## monoclinic HfO2 [P21/c], Si on Hf's site next to Sr on Hf's site, charge -1, spin 1/2, about C1 symmetry, nucleus: Hf with 7 O at 1.99 to 2.27 Å, 2.16 Å from the atom with the most spin
r2SCAN on HSE06 geometries results
remark: this charge is never the stable one
net spin on the atom (in its Voronoi cell): -0.012 electrons